First-principles data

tetragonal Fe<sub>4</sub>Ni (I4/m); PBE; E<sub>f</sub>: 0.02 eV per atom
trigonal Mg<sub>2</sub>ZnO<sub>3</sub> (P-3m1), neutral O vacancy (next to 6 Mg), 24-atom cell; B3LYP+D3(BJ); calculated largest energy gap near the Fermi level: 2.544 eV; calculated E<sub>LUMO</sub> − E<sub>HOMO</sub>: 2.544 eV
orthorhombic HfZr<sub>3</sub>O<sub>8</sub> (Pmm2), neutral O vacancy (site 4 of 6), 24-atom cell, from the pure elements; PBEsol; formation enthalpy: 5.97 eV
TiPtSe4 (P-3m1), neutral Ti vacancy, 24-atom cell, from the pure elements; rev-vdW-DF2 (remark: doubtful: it includes the strain energy of another functional's geometry); formation enthalpy: 4.85 eV
Mo3S4Te2, neutral S vacancy (site 1 of 4) in a sheet, 27-atom cell; HSE06; calculated largest energy gap near the Fermi level: 1.586 eV; calculated E<sub>LUMO</sub> − E<sub>HOMO</sub>: 1.586 eV
SrNi2Ge2 (I4/mmm), (101) surface, 11.5 Å film; r2SCAN (remark: doubtful: it includes the strain energy of another functional's geometry); surface formation energy: 1.08 J/m²
tetragonal AlCu (P4/mmm); PBE (remark: doubtful: the cell and its end members may not have kept one structure); mixing energy relative to Cu and Al in the Fm-3m structure: -152.4 meV atom⁻¹
hexagonal TaNbC<sub>2</sub> (P-6m2), (11-20) face, 4.5 Å film; PBEsol; average nearest-neighbour interatomic distance: 2.096 Å; distance between the top and bottom atomic planes of the slab: 2.804 Å; shortest interatomic distance d<sub>min</sub>: 2.044 Å
Zr2N (P42/mnm); PBE; density of states N(E) averaged over approximately E<sub>F</sub> ± 0.4 eV: 0.511 states/eV per atom
orthorhombic HfTi<sub>3</sub> (Pmmm), (110) face, 7.3 Å film; PBE; surface formation energy: 1.78 J/m²
rhombohedral Al<sub>2</sub>PAs (R3m); revTPSS; hole effective mass m<sub>h</sub>* harmonically averaged over directions: 0.299 m₀
monoclinic Ta<sub>2</sub>TiC<sub>3</sub> (C2/m), (100) face, 6.6 Å film; PBEsol; average nearest-neighbour interatomic distance: 2.133 Å; distance between the top and bottom atomic planes of the slab: 4.491 Å; shortest interatomic distance d<sub>min</sub>: 2.071 Å